DFT results

## Zn8S5Se2Te (space group P3m1)
HSE06 hybrid DFT results
computed band-gap energy: 1.1 eV

## hexagonal gallium ferrite (FeGaO3) (space group P63/mmc, #194), spiral order, spins rotating in 90° steps
DFT (PBEsol) results
remark: doubtful: the gap is so narrow that the bands may be crossed or inverted
computed band-gap energy: 0.1 eV
measured: FeGaO3 (Pna21): band gap = 2.7 eV (approximate value, photocatalyst powder)

## monoclinic Pd2TeSeO6 (space group Cm, #8), uniaxial [010] strain of +2%
PBE0 results
computed band-gap energy: 3.4 eV

## trigonal Cu5NiRu4 (space group P3m1, #156)
HISS results
computed band-gap energy: 0.0 eV

## C10H4F2O2S (space group Pnma), at 3 GPa
r²SCAN+rVV10 results
computed band-gap energy: 3.0 eV

## hexagonal CuBa2LiAs2 (space group P-6m2, #187)
GW (G0W0 from HSE06) results
computed band-gap energy: 1.0 eV

## tetragonal BaKI2Br (space group P4/mmm, #123), external pressure of 1.5 GPa
HSE06 hybrid DFT results
computed band-gap energy: 3.9 eV

## tetragonal AlAgSiTe4 (space group I-4, #82), uniaxial [001] strain of +2.4%
LAK results
computed band-gap energy: 1.8 eV